Simulation summary

1. Sr2Pd4ZnGa3 [P-4m2]: DFT (r2SCAN) (remark: metallic, and in good metals electrons carry most of the heat) bulk modulus divided by modulus of rigidity 4.51, speed of longitudinal sound waves 3.91 km/s, transverse acoustic velocity 1.62 km/s, average sound velocity 1.83 km/s, Debye characteristic temperature 201 K, minimum lattice thermal conductivity κ_min 0.54 W m⁻¹ K⁻¹
2. AgIn(SO4)2 [C2/m]: DFT (r2SCAN) modulus of rigidity (G) 21.8 GPa, E-modulus 55.8 GPa, transverse contraction ratio 0.28, density ρ 4.24 g/cc, modulus of hydrostatic compression 30.7 GPa, AU 2.2
3. TiNi6Cu [P4/mmm]: DFT (r2SCAN) C11 347 GPa, C12 97.9 GPa, C13 174 GPa, C33 282 GPa, C44 136 GPa, C66 60.1 GPa
4. Cs2FeMoS4 [Fddd]: hybrid DFT (HSE06) calculated band gap 1.1 eV
5. ErYO2(OH)2 [Pm]: DFT (r2SCAN) average electron effective mass 0.49 mₑ
6. Th4Si3S [I4/mmm]: DFT (r2SCAN) DOS at the Fermi level 0.41 per eV per atom
7. Ca2CuSi2 [C2/m]: DFT (r2SCAN) mean Bader effective charge QB of Ca 1.35 e, mean Bader effective charge QB of Cu -0.46 e, mean Bader effective charge QB of Si -1.12 e
8. V3FeRu2 [P4/mmm]: DFT (r2SCAN) mean atomic volume 13 Å3/atom
9. double hexagonal close-packed cerium metal: DFT (r2SCAN) interband imaginary permittivity ε″ at 3 eV 22, interband imaginary permittivity ε″ at 5 eV 4.3
10. spinel ZnGa2O4 [Fd-3m]: DFT (r2SCAN) O quadrupolar asymmetry parameter ηQ 0.00, magnitude of the O quadrupole coupling constant 0.836 MHz, frequency of the uppermost O NQR line 0.251 MHz
11. K2PbS2 [P21/c]: r²SCAN+rVV10 shifted to the HSE06 gap refractive index extrapolated to infinite wavelength 2.21, optical permittivity ε_opt 4.90, index of refraction at 589 nm 2.43, Δn (long-wavelength limit) 0.113, birefringence at a wavelength of 589 nm 0.132, threshold energy for direct absorption of 1 per micrometer 2.54 eV
12. UNpIr6 [P4/mmm]: DFT (r2SCAN) maximum ρλ over the transport axes 15.6 ×10⁻¹⁶ Ω m²
13. ZrMnAl5 [P4/mmm]: DFT (r2SCAN) mean atomic volume 17 Å3/atom
14. Zr8C3ON3 [R-3m]: DFT (r2SCAN) N-site Vzz 0.44 ×10²¹ V/m², N quadrupolar asymmetry parameter ηQ 0.23, magnitude of the N quadrupole coupling constant 0.215 MHz, frequency of the uppermost N NQR line 0.174 MHz
15. Sc6Rh5Ge [Immm]: DFT (r2SCAN) distance between the nearest scandium and rhodium atoms 2.76 Å, distance between the nearest scandium and germanium atoms 2.82 Å
16. NaPb2SbBr8 [P2/m]: r²SCAN shifted to the HSE06 gap with spin–orbit coupling refractive index extrapolated to infinite wavelength 2.28, optical permittivity ε_opt 5.19, index of refraction at 589 nm 2.52, Δn (long-wavelength limit) 0.033, birefringence at a wavelength of 589 nm 0.101, threshold energy for direct absorption of 1 per micrometer 2.68 eV
17. B3AsO6 [C2]: DFT (r2SCAN) DOS effective mass md* of the conduction band 1.6 mₑ, electron effective density of states (Nc) at room temperature 4.9e+19 per cm³, energy separation between the two lowest conduction bands 1.28 eV, hole effective mass 3.6 mₑ, hole density-of-states effective mass 4.1 mₑ, valence band effective density of states Nv at room temperature 2.1e+20 per cm³
18. Mn2IrTe6 [P-31m]: r²SCAN+rVV10 Mn-site μ_spin magnitude (incl. SOC) 3.65 μ_B
19. HfTa2N [P4/nmm]: DFT (r2SCAN) DOS at the Fermi level 0.58 per eV per atom
20. Mg5InSn4 [P4/mmm]: DFT (r2SCAN) ε1 at 633 nm -18, optical dielectric constant (imaginary part, 633 nm) 3.2
21. BiP2O7 [P21]: DFT (r2SCAN) plasma energy ħω_p 1.48 eV, square root of the mean-square Fermi velocity 2.12 ×10⁵ m/s, interconnect figure of merit ρλ 51.9 ×10⁻¹⁶ Ω m², minimum unscreened plasma frequency 0.41 eV, largest intraband plasma frequency 2.11 eV, product of resistivity and electron mean free path along the most favourable axis 26.8 ×10⁻¹⁶ Ω m²
22. YScPdPt [Amm2]: DFT (r2SCAN) mean Bader effective charge QB of Y 1.70 e, mean Bader effective charge QB of Sc 1.62 e, mean Bader effective charge QB of Pd -1.44 e, mean Bader effective charge QB of Pt -1.88 e
23. Ba2AuIn5 [Cmcm]: DFT (r2SCAN) spectral position of the reflectivity minimum 520 nm, reflectance at the local minimum of the reflection spectrum 57 %
24. Tl2MgSn2S6 [C2/m]: r²SCAN+rVV10 mean Bader effective charge QB of Tl 0.64 e, mean Bader effective charge QB of Mg 1.70 e, mean Bader effective charge QB of Sn 1.70 e, mean Bader effective charge QB of S -1.06 e
25. La21Mn8C12Bi7 [Fm-3m]: DFT (r2SCAN) maximum spin moment within an atomic sphere 2.56 μ_B, energy of the most stable non-altermagnetic spin configuration with respect to the most stable altermagnetic one -39 meV per magnetic atom
26. Hf5MoRu4 [P4/mmm]: DFT (r2SCAN) distance between the nearest hafnium and ruthenium atoms 2.78 Å, distance between the nearest hafnium and molybdenum atoms 2.84 Å
27. Cu2NiSn3S8 [R-3m]: DFT (r2SCAN) magnitude of the Ni quadrupole coupling constant 0.791 MHz, frequency of the uppermost Ni NQR line 0.397 MHz, Sn-site Vzz 4.63 ×10²¹ V/m², Sn quadrupolar asymmetry parameter ηQ 0.47
28. Cs2Y2PuS6 [C2/m]: r²SCAN+rVV10 calculated direct gap Eg^dir 0.93 eV, calculated SOC-corrected band gap 0.83 eV
29. Sc3PtGaAl2Ge2 [Amm2]: DFT (r2SCAN) ratio of absorption cross-section to particle volume for a small sphere suspended in water at wavelengths of 400 to 700 nm 11 μm²/μm³, ratio of absorption cross-section to particle volume for a small sphere suspended in water at wavelengths of 700 to 1350 nm 4.3 μm²/μm³
30. β-Zn2(SeO3)Cl2: r²SCAN+rVV10 distance between the nearest selenium and oxygen atoms 1.71 Å, distance between the nearest zinc and oxygen atoms 1.97 Å, distance between the nearest zinc and chlorine atoms 2.21 Å
31. LiRa2AmO6 [Fm-3m]: DFT (r2SCAN) DOS effective mass md* of the conduction band 26 mₑ, electron effective density of states (Nc) at room temperature 3.4e+21 per cm³, CB1–CB2 separation within the CBM spin channel 0.00 eV, hole effective mass 5.0 mₑ, hole density-of-states effective mass 5.0 mₑ, valence band effective density of states Nv at room temperature 2.8e+20 per cm³
32. Sr3Pd2Ga3 [Cmcm]: DFT (r2SCAN) distance between the nearest palladium and gallium atoms 2.55 Å, distance between the nearest strontium and gallium atoms 3.18 Å, distance between the nearest strontium and palladium atoms 3.25 Å